Calculated properties

1. O interstitial in 5:1:6 (In:Ga:Zn) amorphous In-Ga-Zn oxide, EF at the CBM, referenced to ½O2: HSE06 (relaxed in HSE06) (remark: a learned potential made the glass; not checked against measurements, and a related check on crystals missed) formation energy standard deviation among defect sites, charge -2 0.30 eV